Simulation summary

tetragonal YRuPdSi<sub>2</sub> (I-4m2), neutral Y-on-Ru antisite, 25-atom cell / HSE06 / density of states within about 0.4 eV of the Fermi level: 0.269 states/eV per atom
monoclinic Ba<sub>3</sub>Pd<sub>7</sub>In<sub>2</sub> (C2/m), In-site Zn, 1 in 6 / PBEsol / lattice constant a: 9.977 Å / lattice constant b: 5.749 Å / lattice constant c: 9.334 Å / mean distance from the doped site to its 6 nearest neighbours: 2.615 Å / change in volume per atom: -1.130 %
orthorhombic LaAsS(010) slab (Pnma), 7.9 Å film / r²SCAN+D3(BJ)-ATM / surface energy: 1.1 J/m²
monoclinic Sc<sub>4</sub>GeTe<sub>4</sub> (C2/m), Te-site Sb (4-fold site), 1 in 24 / HSE06 / density of states within about 0.4 eV of the Fermi level: 0.118 states/eV per atom
V5S8 (C2/m), Sc substituting for V (site 1 of 3), 1 in 10 / PBEsol / density of states within about 0.4 eV of the Fermi level: 0.632 states/eV per atom / spin polarisation near the Fermi level: 10.62 % / net spin moment of the cell: 1.387 μB / largest spin moment on one atom: 1.431 μB
In<sub>8</sub>Te<sub>5</sub>SeS<sub>2</sub>, two-dimensional (2D) nanosheet / PBEsol (remark: doubtful) / electron affinity: 4.3 eV
3R-LiTiS<sub>2</sub>, neutral Li-on-Ti antisite, 52-atom cell / mTASK / density of states within about 0.4 eV of the Fermi level: 0.399 states/eV per atom
MnFe8Pt2Pd (Pm) / HSE06 (remark: not the ground state) / density of states within about 0.4 eV of the Fermi level: 0.336 states/eV per atom / spin polarisation near the Fermi level: -52.01 % / largest spin moment on one atom: 4.003 μB